crystal; symmetry; system; functional; result
BaAlBr6; Fm-3m; on the lattice of CaAlBr6; r2SCAN meta-GGA; "avg. NN distance r_NN 2.459 Å; ⟨d⟩ from the Ba site to its 6 NNs 2.948 Å"
Sr3Ta2TiO9; P-3m1; -2.4% uniaxial strain along [11-20], other dimensions held; r2SCAN meta-GGA; "avg. NN distance r_NN 2.131 Å; shortest bond length from Ti to its first coordination sphere 1.964 Å; longest Ti bond length in the first coordination shell 1.996 Å"